First-principles data

1. monoclinic Sc3Se2Te2 (C2/m, No. 12): r2SCAN meta-GGA average Te-site bond length (5 nearest neighbors) 2.952 Å